Simulation summary

the gas-phase dissociative ionization e⁻ + GaCl(OMe) → Ga(OMe) + Cl⁺ + 2 e⁻ was studied in ωB97M-V//ωB97X-D3(BJ) (remark: not checked against measurements), where its thermochemical threshold energy at 0 K equals 15.06 eV.
O vacancy with 2 added H atoms near the amorphous HfO2/amorphous InGa3Zn2O8 interface (0.2 Å deep in a-HfO2, measured from interface 1) was studied in HSE06 (remark: one site in one model; not checked against measurements), where its binding energy (positive if bound) relative to 2 free H atoms (charge 0 before and after) equals 4.20 eV.
a near-interface Ge dangling bond backed by three Ge, SiO2 on Ge(001) (0.7 Å into the Ge from interface 1, total charge 0, reaction: Ge• + HF → Ge-F + H) was studied in r2SCAN (remark: one path at one site in one model; the released atom ends up bonded, not free; an end point may not be fully relaxed; not checked against measurements), where its forward barrier equals 1.76 eV, its reverse barrier equals 1.19 eV and its reaction energy (final less initial state) equals 0.57 eV.
Within LC-ωPBE-D3(BJ)/SMD//B3LYP-D4 with no outer waters and a literature proton hydration energy, the aqueous equilibrium [ZrCl(OH)(H2O)6]²⁺ ⇌ [ZrCl(OH)2(H2O)3]⁺ + 2 H2O + H⁺ (remark: the same calculation in ωB97M-V/SMD missed its lab check; the method's mean absolute error on like measurements is 4.1 log units) is found to have a pKa at 25 °C of -5.6.
a (33-64) twin boundary in TaN with the WC structure was studied in r2SCAN (remark: not checked against measurements; a lower structure may exist; the cut leaves faces that lie above the crystal's plain ones), where its work of separation equals 4.15 J/m².
The reaction MoOF4 → MoOF3* + F* (opening one of the surface's Si-Si bonds) on Si(100)-(2×1):H with one H per dimer atom (lateral cell area: 1.18 nm²) was studied in rev-vdW-DF2//r2SCAN+rVV10 (remark: r2SCAN+rVV10 missed its lab check on barriers; a lower path may exist; a spin crossing wasn't calculated; a structure isn't fully relaxed; an electron probably moves on adsorption), where its activation barrier (from the adsorbed state) equals 1.24 eV.
the gas-phase reaction Rh(acac)3 + NH3 → Rh(NH2)(acac)2 + Hacac (acac: acetylacetonato) was studied in PBE0-D3(BJ) (remark: not checked against measurements), where its reaction enthalpy at 298 K equals 139.0 kJ/mol and its reaction entropy at 298 K and 1 bar equals 75 J/(mol K).
An In atom (bonded to 6 O; 3.06 Å from the defect) at an O vacancy holding one H (charge -1; as H on metal; the missing O was bonded to 3 In; nearest metals In at 1.8 Å, In at 2.0 Å, In at 2.5 Å, Zn at 2.6 Å and In at 3.6 Å) in amorphous oxide with a metal composition of In:Ga:Zn = 3:1:1 was studied in r2SCAN (remark: not checked against measurements; a learned potential made the glass; metals trap two of the electrons, and in HSE06 such forms are almost never as stable as charge +1; without the cell's charged background, about 0.2 eV higher per unit of positive charge; with the core hole its sign may differ), where its initial-state In 1s binding-energy shift (relative to its element's mean in the defect-free film) equals -0.18 eV and its initial-state In 1s binding-energy shift (relative to the same atom without the defect) equals 0.10 eV.
Within LAK, cuprostibite (dicopper antimonide) (DFT-r2SCAN optimised crystal structure) is found to have a product ρλ of resistivity and mean free path (constant mean free path, along a) of 10.6 ×10⁻¹⁶ Ω m², a product ρλ of resistivity and mean free path (constant mean free path, along c) of 15.2 ×10⁻¹⁶ Ω m² and a product ρλ of resistivity and mean free path (constant mean free path, from the conductivity's mean over directions) of 11.8 ×10⁻¹⁶ Ω m².
the gas-phase reaction AsH2(NHtBu) → AsH2(NH2) + Me2C=CH2 was studied in PBE0-D3(BJ) (remark: not checked against measurements), where its reaction enthalpy at 298 K equals 73.8 kJ/mol and its reaction entropy at 298 K and 1 bar equals 181 J/(mol K).
Hf0.5Zr0.5O2:Sc (Pca2₁, 6.25% cation-site substitution, 1.56% of O sites vacant for charge balance) ((001)-oriented film at +1% epitaxial strain, biaxial, one Hf15Zr15Sc2O63 special quasirandom structure, uniform switching through the t-phase) was studied in HSE06 on r2SCAN+rVV10 geometries (remark: not checked against measurements), where its switching barrier equals 48.6 meV per formula unit.
A free-standing 2.99 nm thick (110) film of TiN (space group Fm-3m) (20 atomic layers) was studied in r2SCAN (remark: not checked against measurements), where its excess energy over the bulk crystal (0 K) equals 0.117 eV/atom and its excess energy per nominal surface area (0 K) equals 2.95 J/m².
the reaction 4/3 CoAl(s) + [CoCl2]2(g) → 4/3 AlCl3(s) + 10/3 Co(s) was studied in optB88-vdW//rev-vdW-DF2 (remark: this method missed its lab check, putting depositions too far uphill), where its electronic reaction energy equals -5.70 eV, its reaction free energy with each gas at 1 bar (200 °C) equals -4.35 eV, its reaction free energy with each gas at 1 bar (300 °C) equals -4.08 eV and its reaction free energy with each gas at 1 bar (400 °C) equals -3.82 eV.
a short-circuited Pt(001)/PbTiO3(001)/Pt(001) capacitor with a tetragonal P4mm film (9 cation planes thick, ending in TiO2, fcc Pt strained to fit the film, abrupt single-domain model, planes counted from the interface that the polarization points away from) was studied in r2SCAN+rVV10 (remark: not checked against measurements), where its out-of-plane polar cation-anion offset in cation plane 1 equals 0.22 Å, its out-of-plane polar cation-anion offset in cation plane 2 equals 0.33 Å, its out-of-plane polar cation-anion offset in cation plane 3 equals 0.27 Å, its out-of-plane polar cation-anion offset in cation plane 4 equals 0.34 Å, its out-of-plane polar cation-anion offset in cation plane 5 equals 0.27 Å and its out-of-plane polar cation-anion offset in cation plane 6 equals 0.34 Å.
*SiI2OCH(CH2N(CH3)2)(CH3) dissociation to *dmap + *SiI2 on the Ni termination of δ-Ni2Si(100) (unit cell with b < a < c) (dmap: 1-dimethylamino-2-propoxide) was studied in harmonic transition-state theory on RPBE//rev-vdW-DF2 (remark: a lower path, on which other bonds change too, may exist), where its log10 of the forward rate constant in s⁻¹ (200 °C) equals -1.0, its log10 of the forward rate constant in s⁻¹ (300 °C) equals 1.3 and its log10 of the forward rate constant in s⁻¹ (400 °C) equals 3.0.
gaseous [InCl2Br]2 was studied in PBE0-D3(BJ), where its dipole moment equals 0.00 D, its HOMO energy equals -8.96 eV, its theoretical HOMO-LUMO gap equals 5.94 eV, its zero-point energy equals 17.8 kJ/mol, its standard entropy at 298 K equals 528 J/(mol K) and its harmonic wavenumber of the strongest infrared band equals 263 cm-1.